Simulation summary

TiSnO3 (space group R3m) by r2SCAN, static, by perturbation theory → powder's static d 34.70 pm/V, largest static d for like polarisations 45.86 pm/V
Y2AlNbO7 (space group Cm) by r2SCAN, static, by perturbation theory → powder's static d 1.64 pm/V, static d for like polarisations in the best direction 3.65 pm/V